Simulation summary

- ZrMn$_{6}$GaSn$_{5}$ (space group P$\bar{6}$m2), with the lattice vectors of ZrMn$_{6}$GaPb$_{5}$: PBEsol bulk modulus B 87 GPa
- In2Al4As3P3 (space group P3m1): PBEsol bulk modulus B 73 GPa
- CsFe$_{2}$Bi$_{2}$ (space group I4/mmm): PET-OMat-S (machine-learned potential) bulk modulus B 38 GPa
- ordered Cd$_{0.25}$Zn$_{0.75}$S$_{0.75}$Se$_{0.25}$ (space group P3m1): Stillinger-Weber (force field) bulk modulus B 82 GPa
- HfMoS2Te2 (space group P-6m2): rev-vdW-DF2 bulk modulus B 41 GPa
- TiGa$_{3}$ (space group Pm$\bar{3}$m): HSE03 bulk modulus B 101 GPa
- Y$_{4}$AuHg (space group P4/mmm): PBEsol bulk modulus B 58 GPa
- Y5NiS4 (space group I4/m): r2SCAN bulk modulus B 86 GPa